r2SCAN gives Ge in fcc Rh at the Σ = 11 symmetric tilt boundary, GB plane (113), rotation axis [1-10] (on the most open Rh site of the GB, 1 solute/0.84 nm²) (remark: this method missed its lab check) a segregation energy from a substitutional site in bulk Rh (negative if bound) of -0.03 eV. r2SCAN gives indium at the coincidence-lattice interface of rhodium (111) with the aluminum-terminated (0001) face of α-phase Al2O3 (area per solute 0.75 nm², supercell with 3:1 surface cells, rotation angle 30°, in-plane strains in Al2O3 of -2.2% and -2.2%) (remark: not checked against measurements; an idealized interface, with no sites tried inside the Al2O3; the cell's two interfaces act on each other across the thin layer; a lower structure may exist; a lower, rearranged form isn't counted; the host has moments that may be an artifact) a segregation energy from a substitutional site in bulk Rh (negative if bound) (most stable site) of -0.28 eV. r2SCAN predicts that chromium at the coincidence-lattice interface of rhodium (111) with the titanium-terminated (111) face of TiN (area per solute 1.00 nm², supercell with 16:13 surface cells, rotation angle 13.9°, in-plane strains in TiN of -0.4% and -0.4%) (remark: not checked against measurements; an idealized interface, with no sites tried inside the TiN) has a segregation energy from a substitutional site in bulk Rh (negative if bound) (most stable site) of 0.12 eV. r2SCAN predicts that Cr at the Rh/β-Si3N4 coincidence phase boundary, (111) plane of Rh against (0001) plane of β-Si3N4 (area per solute 1.56 nm², supercell with 25:3 surface cells, rotation angle 30°, in-plane strains in Si3N4 of 2% and 2%) (remark: not checked against measurements; an idealized interface, with no sites tried inside the Si3N4) has a segregation energy from a substitutional site in bulk Rh (negative if bound) (most stable site) of -0.39 eV.